Simulation summary

PET-OMat-S (machine-learned potential) predicts that Mn3CuAu2Sn2 (Amm2) ([100] axis strained uniaxially by +1%) has an elastic strain energy of 0.445 meV atom⁻¹ and a uniaxial normal stress (compression negative) of 0.848 GPa. GFN1-xTB (tight binding) gives Ga3AlO6 (Cm) (-3% (001) biaxial strain) an elastic strain energy of 16.62 meV atom⁻¹ and a mean biaxial stress (tension positive) of -8.293 GPa. DFT (PBEsol) predicts that B2 LuIr (Pm-3m) (+1% (001) biaxial strain) has an elastic strain energy of 2.649 meV atom⁻¹ and a mean biaxial stress (tension positive) of 2.499 GPa. DFT (PBEsol) gives In4PSb3 (Pmm2) (+1.2% uniaxial strain along [001]) an elastic strain energy of 0.591 meV atom⁻¹ and a uniaxial normal stress (compression negative) of 0.495 GPa. r²SCAN+D3(BJ) gives ZrTiS3Se (P3m1) (sheared by +5.4% between the [1-100] and [0001] axes) an elastic strain energy of 2.670 meV atom⁻¹ and a shear stress component of 0.758 GPa. DFT (PBE) predicts that InP (+2.4% (110) biaxial strain) has an elastic strain energy of 10.49 meV atom⁻¹ and a mean biaxial stress (tension positive) of 2.789 GPa. MACE-MPA-0 (machine-learned potential) predicts that NbIrGe (Pnma) (-0.75% (001) biaxial strain) has an elastic strain energy of 1.735 meV atom⁻¹ and a mean biaxial stress (tension positive) of -2.414 GPa. PET-MAD-S 1.6+D3(BJ) (machine-learned potential) gives GeSiO4 (P21/c) ([001] axis strained uniaxially by +0.75%) an elastic strain energy of 0.533 meV atom⁻¹ and a uniaxial normal stress (compression negative) of 2.659 GPa. PET-OMAD-S (machine-learned potential) gives Ti2SiGe (C2/m) (+1.8% shear strain between [001] and [010]) an elastic strain energy of 0.971 meV atom⁻¹ and a shear stress component of 1.142 GPa. MACE-MPA-0 (machine-learned potential) predicts that Ga3AlAs2Sb2 (R3m) (+0.75% (0001) biaxial strain) has an elastic strain energy of 1.040 meV atom⁻¹ and a mean biaxial stress (tension positive) of 0.813 GPa. r2SCAN meta-GGA gives SnGe2N4 (P21/m) (-1.5% equibiaxial strain in (100), other strain components zero) an elastic strain energy of 8.409 meV atom⁻¹ and a mean biaxial stress (tension positive) of -6.245 GPa. DFT (PBE) predicts that CdHgSeTe (Pmm2) (-2% (001) biaxial strain) has an elastic strain energy of 3.446 meV atom⁻¹ and a mean biaxial stress (tension positive) of -0.811 GPa. DFT (PBE) gives h-MgO (P63/mmc) (-2.4% biaxial strain in the (11-20) plane, other dimensions held) an elastic strain energy of 12.88 meV atom⁻¹ and a mean biaxial stress (tension positive) of -7.637 GPa. DFT (PBEsol) gives Rh3Co7 (P3m1) (-1% biaxial strain in the (0001) plane) (remark: doubtful) an elastic strain energy of 4.196 meV atom⁻¹. DFT (PBE) gives ScIn3O6 (P-3m1) ([11-20] axis strained uniaxially by -1.6%) an elastic strain energy of 1.373 meV atom⁻¹ and a uniaxial normal stress (compression negative) of -1.929 GPa. DFT-LDA predicts that a sheet of MoSeTe (+1.5% biaxial strain in its plane) has an elastic strain energy of 5.703 meV atom⁻¹ and a mean normal membrane stress (tension positive) of 1.863 N/m. MACE-MPA-0 (machine-learned potential) predicts that Ba6SiGeO10 (I-42m) (-0.5% biaxial strain in the (110) plane) has an elastic strain energy of 0.368 meV atom⁻¹ and a mean biaxial stress (tension positive) of -0.668 GPa. PET-OMat-S (machine-learned potential) predicts that Hf2Nb3 (Fmmm) (-0.75% biaxial strain in the (100) plane) has an elastic strain energy of 0.656 meV atom⁻¹ and a mean biaxial stress (tension positive) of -0.731 GPa. GFN1-xTB (tight binding) gives rutile TiO2 (P42/mnm) (+2.4% biaxial strain in the (100) plane) an elastic strain energy of 8.657 meV atom⁻¹ and a mean biaxial stress (tension positive) of 6.242 GPa. PET-MAD-S 1.6 (machine-learned potential) gives half-Heusler HfNiSn (F-43m) (-4.5% uniaxial strain along [111], other dimensions held) an elastic strain energy of 29.05 meV atom⁻¹ and a uniaxial normal stress (compression negative) of -11.76 GPa. DFT (PBE) gives LiNbO3-type MgSnO3 ([0001] axis strained uniaxially by -1%) an elastic strain energy of 0.647 meV atom⁻¹ and a uniaxial normal stress (compression negative) of -1.988 GPa. Stillinger-Weber (force field) gives CdHgZnTe3 (Imm2) (+3% (001) biaxial strain) an elastic strain energy of 10.86 meV atom⁻¹ and a mean biaxial stress (tension positive) of 1.777 GPa. r2SCAN meta-GGA predicts that InBSb2 (P-4m2) ([001] axis strained uniaxially by +3%) has an elastic strain energy of 6.384 meV atom⁻¹ and a uniaxial normal stress (compression negative) of 2.623 GPa. rev-vdW-DF2 gives Mo4S4SeTe3 (P3m1) (-1% (0001) biaxial strain) an elastic strain energy of 2.924 meV atom⁻¹ and a mean biaxial stress (tension positive) of -2.173 GPa.